First-principles data

r2SCAN meta-GGA gives BaPdCm2O5 [P4/mbm] a net magnetisation of 0.00 μB per formula unit. r2SCAN+U gives BaSrCu3CmO7 [Pmm2] a net magnetisation of 0.00 μB per formula unit.